r2SCAN+rVV10 gives an O vacancy near the interface of SiO2 on a Si0.5Ge0.5(001) layer strained to the Si lattice (0.9 Å into the Si0.5Ge0.5 from interface 1, total charge 0, reaction: Si-Si + HF → Si-F + H-Si) (remark: one path at one site in one model; the reactants have a lower arrangement; not checked against measurements) a ΔEIS vs. neutral site + HF(g) of -0.18 eV.
RPBE on r2SCAN geometries gives Zr_Ru in a-Ru70Ta30 (arithmetic mean over sites) (remark: the same calculation in r2SCAN missed its lab check; a learned potential made the glass; some hops differ from the host atom's; only 2 sites gave a value; sites were chosen for an easy hop of the host's atom) a vacancy-hop activation energy relative to Ru self-diffusion (migration barrier difference minus binding energy) of -1.28 eV.
ωB97M-V with measured sublimation enthalpies predicts that the reaction WOF4(g) + 3/2 N2H4(g) → W(s) + 3/2 N2(g) + H2O(g) + 4 HF(g) (remark: this method missed its lab check) has a ΔH_rxn(298 K) of 0.07 eV.
HSE06 hybrid DFT gives silicon dangling bond with two Si neighbors and one O neighbor, near the interface between Si(001) and HfSiO4 (0.7 Å into the Si from interface 1, the upper (001) face of Si against HfSiO4, total charge 0, reaction: among the atoms of Si• + HCl, a step that breaks O-Hf and O-H and forms Si-H and Si-Cl) (remark: one path at one site in one model; a more direct path may be much lower; not checked against measurements) an ETS relative to neutral DB + HCl(g) of 1.31 eV.